DFT results

bare monoclinic HfO2(-111), surface O atom (bonded to 2 Hf, and to Sn of the adsorbate; 0.1 Å above the adsorbate-free surface's top heavy atom) beside the adsorbed product of the step Sn(NMe2)4 → Sn(NMe2)3* + NMe2*, coverage 0.76 per nm² by HSE06 ΔSCF on r2SCAN+rVV10 geometries (remark: its lab check passed, but had no case like this; the product may have lower forms) => O 1s binding energy (referenced to the vacuum level of the adsorbate-free surface, calibrated to one measured line) 535.57 eV, XPS chemical shift of O 1s from the substrate component 0.09 eV
am-Ta2O5 with a surface OH concentration of 4.7 per nm², surface O atom (bonded to 2 Ta, and to Zr of the adsorbate; 2.6 Å below the adsorbate-free surface's top heavy atom) beside the adsorbed product of the step O-Zr(NMe2)3* + H2O → O-Zr(NMe2)2(OH)* + HNMe2 (earlier: Zr(NMe2)4 binds at O-H and loses NMe2 as HNMe2), coverage 0.79 × 10¹⁴ cm⁻² by r2SCAN ΔSCF on r2SCAN+rVV10 geometries (remark: its lab check passed, but had no case like this; one small patch, and a learned potential made the glass; the surface is metastable, as it has a lower form; one NMe2 had taken a further hydrogen beforehand, which the equation doesn't show; the product may have lower forms) => O 1s binding energy (referenced to the vacuum level of the adsorbate-free surface, calibrated to one measured line) 535.61 eV, XPS chemical shift of O 1s from the substrate component 0.38 eV, initial-state part of BE(O 1s) − BE(substrate O 1s) 0.32 eV, final-state term of ΔE_B(O 1s) relative to the substrate peak 0.06 eV
hydroxylated α-Al2O3(0001) slab carrying 15.3 bridging OH groups per square nanometer of surface, surface O atom (bonded to 2 Al, and to Si of the adsorbate; 0.1 Å above the adsorbate-free surface's top heavy atom; one of 2 alike) beside the adsorbed product of the step O-H* + O-Si(SiCl3)Cl2* → (O)2Si(SiCl3)Cl* + HCl (earlier: Si2Cl6 binds at O-H and loses Cl as HCl; SiCl3 = trichlorosilyl), coverage 0.73 × 10¹⁴ cm⁻² by r2SCAN ΔSCF on r2SCAN+rVV10 geometries (remark: its lab check passed, but had no case like this; the product may have lower forms) => O 1s binding energy (referenced to the vacuum level of the adsorbate-free surface, calibrated to one measured line) 535.06 eV, XPS chemical shift of O 1s from the substrate component 0.82 eV, initial-state part of BE(O 1s) − BE(substrate O 1s) 0.65 eV, final-state term of ΔE_B(O 1s) relative to the substrate peak 0.17 eV
Ge(100)-(2×1), with one H on each dimer atom, O atom (in OH; bonded to H, and to Ge of the surface) of reacted atomic O (turned into OH (with H from the slab, on Ge)), coverage 0.78 per nm² by r2SCAN ΔSCF on r2SCAN+rVV10 geometries (remark: other products may be lower) => O 1s binding energy (referenced to the vacuum level of the adsorbate-free surface, calibrated to one measured line) 535.95 eV
pristine (10-10)-oriented slab of wurtzite-phase ZnO, O atom (in CHO2; bonded to C, and to Zn of the surface; one of 2 alike) of reacted HCOOH (split into CHO2 (on Zn) and H (on O)), coverage 0.75 × 10¹⁴ cm⁻² by HSE06 ΔSCF on r2SCAN+rVV10 geometries (remark: other products may be lower) => O 1s binding energy (referenced to the vacuum level of the adsorbate-free surface, calibrated to one measured line) 537.27 eV, XPS chemical shift of O 1s from the substrate component 1.90 eV
anatase TiO2(101) fluorinated to 5.2 terminal and 5.2 bridging F per nm², O atom (bonded to H and C; donating an H bond to F) of intact adsorbed acetic acid, coverage 0.86 × 10¹⁴ cm⁻² by PBEsol ΔSCF on r2SCAN+rVV10 geometries (remark: its lab check passed, but had no case like this) => O 1s binding energy (referenced to the vacuum level of the adsorbate-free surface, calibrated to one measured line) 540.46 eV, XPS chemical shift of O 1s from the substrate component 3.21 eV
a-SiO2 carrying 2.1 trimethylsilyloxy groups and 2.1 OH per square nanometre, O atom (in C3H6O2; bonded to H and C; donating an H bond to O) of reacted EtCOOH (turned into C4H9O2 (with CH3 from the slab, on Si)), coverage 0.69 × 10¹⁴ cm⁻² by r2SCAN ΔSCF on r2SCAN+rVV10 geometries (remark: its lab check passed, but had no case like this; one small patch, and a learned potential made the glass; the surface is metastable, as it has a lower form; other products may be lower) => O 1s binding energy (referenced to the vacuum level of the adsorbate-free surface, calibrated to one measured line) 537.35 eV, XPS chemical shift of O 1s from the substrate component -0.23 eV, initial-state part of BE(O 1s) − BE(substrate O 1s) -0.58 eV, final-state term of ΔE_B(O 1s) relative to the substrate peak 0.35 eV
TiN(111) slab capped by a complete O plane in place of the next N plane, with one O–H bond per three capping O atoms, surface O atom (bonded to 3 Ti, and to Al of the adsorbate; level with the adsorbate-free surface's top heavy atom; one of 2 alike) beside the adsorbed product of the step O-H* + AlMe3 → O-AlMe2* + CH4, coverage 1.08 × 10¹⁴ cm⁻² by r2SCAN ΔSCF on r2SCAN+rVV10 geometries (remark: its lab check passed, but had no case like this; an idealized termination; the product may have lower forms) => BE(O 1s) relative to the Fermi edge with single-line experimental calibration 530.87 eV
clean m-ZrO2(-111), surface O atom (bonded to 2 Zr, and to C of the adsorbate; 0.1 Å above the adsorbate-free surface's top heavy atom) beside intact adsorbed W(CO)6, coverage 0.75 × 10¹⁴ cm⁻² by PBEsol ΔSCF on r2SCAN+rVV10 geometries (remark: its lab check passed, but had no case like this) => O 1s binding energy (referenced to the vacuum level of the adsorbate-free surface, calibrated to one measured line) 536.57 eV, XPS chemical shift of O 1s from the substrate component 1.23 eV
hydroxylated hexagonal La2O3(0001), with 10.0 OH per nm², O atom (bonded to H and C, and to La of the surface; donating an H bond to O) of intact adsorbed hexafluoroacetylacetone (enol), coverage 0.83 per nm² by r2SCAN ΔSCF on r2SCAN+rVV10 geometries (remark: its lab check passed, but had no case like this; one of several forms of this termination; the surface is metastable, as it has a lower form; a bond of the surface opens; a little less sure, as it converged slowly) => O 1s binding energy (referenced to the vacuum level of the adsorbate-free surface, calibrated to one measured line) 536.23 eV
Si(100)-(2×1), with one H on each dimer atom, O atom (in Cl2OV; bonded to V) of the adsorbed product of the step Si-H* + VOCl3 → Si-VOCl2* + HCl, coverage 0.85 per nm² by r2SCAN ΔSCF on r2SCAN+rVV10 geometries (remark: its lab check passed, but had no case like this; the product may have lower forms; less sure, as electrons probably drifted into a level that the hole pulls down) => O 1s binding energy (referenced to the vacuum level of the adsorbate-free surface, calibrated to one measured line) 535.32 eV
amorphous Al2O3 between W(110) electrodes with 6.2 more O per nm², O atom (bonded to 3 Al at 1.73 to 1.82 Å; 2.8 Å from the defect's centre; 3.3 Å into the amorphous Al2O3 from the electrode's outer plane) at N on O's site (1.2 Å outside the electrode's outer plane) in a stack by PBEsol ΔSCF on r2SCAN geometries (remark: atoms' shifts narrowly missed their lab check; one small model of the interface; the stack has a lower, rebuilt form; the oxide's binding energies are probably too high) => O 1s CEBE (zero at E_F, scale calibrated to one measured line) 531.86 eV